## Mg3Au12In (space group P4/mmm)
DFT (r2SCAN) results
density of states within about 0.4 eV of the Fermi energy: 0.305 states/eV per atom